DFT results

Q: What does PBE0-D3(BJ)//ωB97X-D3(BJ) give for the gas-phase dissociative ionization e⁻ + Ga(NMe3) → Ga + NMe3⁺ + 2 e⁻ (remark: not checked against measurements)?
A: The reaction threshold energy from thermochemistry at 0 K is 8.11 eV.

Q: What does PBE0-D3(BJ)//ωB97X-D3(BJ) give for the gas-phase ion-pair dissociation e⁻ + BF2(NH3) → BF(NH3)⁺ + F⁻ + e⁻ (remark: not checked against measurements)?
A: The reaction threshold energy from thermochemistry at 0 K is 9.40 eV.